Computed values

Crystal & Case & Theory & Remark & Log10 of an upper bound on the high-pressure rate constant in s⁻¹ (200 °C) & Log10 of an upper bound on the high-pressure rate constant in s⁻¹ (300 °C) & Log10 of an upper bound on the high-pressure rate constant in s⁻¹ (400 °C) \\
\hline
gas-phase reaction Co(EtCp)2 → Co(EtCp) + EtCp & - & a collision-limit estimate on PBE0-D3(BJ) & not checked against measurements; a ground state's spin is unsure & -17.0 & -10.3 & -5.7 \\
gas-phase reaction Ru(acac)2(cod) → Ru(acac)(cod) + acac & acac: acetylacetonato, cod: 1,5-cyclooctadiene & a collision-limit estimate on PBE0-D3(BJ) & not checked against measurements & -7.3 & -2.1 & 1.5 \\
gas-phase reaction WBr6 → WBr5 + Br & - & a collision-limit estimate on CCSD(T)//PBE0-D3(BJ) & not checked against measurements; spin-orbit coupling is treated only roughly & 4.2 & 6.5 & 8.2 \\
the gas-phase reaction ZrCl3(OtBu) → ZrCl3 + OtBu & - & a collision-limit estimate on ωB97M-V//PBE0-D3(BJ) & not checked against measurements & -35.8 & -26.2 & -19.5 \\
gas-phase reaction SnMe3(SiCl3) → SnMe3 + SiCl3 & - & a collision-limit estimate on ωB97M-V//PBE0-D3(BJ) & not checked against measurements & -13.3 & -7.6 & -3.5 \\
the gas-phase reaction [ZnBr2]2 → 2 ZnBr2 & - & a collision-limit estimate on CCSD(T)//PBE0-D3(BJ) & not checked against measurements & 7.2 & 8.9 & 10.0 \\
gas-phase reaction InCl(OH)2 → In(OH)2 + Cl & - & a collision-limit estimate on ωB97M(2)//PBE0-D3(BJ) & not checked against measurements & -23.9 & -16.8 & -11.8 \\
gas-phase reaction Al(NiPr2)3 → Al(NiPr2)2 + NiPr2 & - & a collision-limit estimate on ωB97M(2)//PBE0-D3(BJ) & not checked against measurements & -18.6 & -11.6 & -6.7 \\
the gas-phase reaction AuCl(C2Me2) → AuCl + butyne & C2Me2: 2-butyne, butyne: 2-butyne & a collision-limit estimate on ωB97M(2)//PBE0-D3(BJ) & not checked against measurements & -4.9 & -1.0 & 1.7 \\
the gas-phase reaction B(SiCl3)Cl2 → BCl2 + SiCl3 & - & a collision-limit estimate on r2SCAN-D4//PBE0-D3(BJ) & not checked against measurements & -17.9 & -11.5 & -7.0 \\
gas-phase reaction Mo(OH)6 → Mo(OH)5 + OH & - & a collision-limit estimate on r2SCAN-D4//PBE0-D3(BJ) & not checked against measurements & -7.4 & -2.8 & 0.5 \\
the gas-phase reaction Sb(OH)2 → Sb(OH) + OH & - & a collision-limit estimate on CCSD(T)//PBE0-D3(BJ) & not checked against measurements & -19.5 & -13.2 & -8.7 \\
the gas-phase reaction Hf(NMe2)3(acac) → Hf(NMe2)3 + acac & acac: acetylacetonato & a collision-limit estimate on ωB97M(2)//PBE0-D3(BJ) & not checked against measurements & -37.9 & -27.6 & -20.4 \\
gas-phase reaction Pt(iPr-amd)2 → Pt(iPr-amd) + iPr-amd & iPr-amd: N,N'-diisopropylacetamidinato & a collision-limit estimate on ωB97M(2)//PBE0-D3(BJ) & not checked against measurements & -29.1 & -20.1 & -13.8 \\
gas-phase reaction MgClI → MgCl + I & - & a collision-limit estimate on PBE0-D3(BJ) & not checked against measurements & -19.1 & -13.0 & -8.6 \\
gas-phase reaction Si(OH)3 → Si(OH)2 + OH & - & a collision-limit estimate on ωB97M-V//PBE0-D3(BJ) & not checked against measurements & -17.6 & -11.6 & -7.4 \\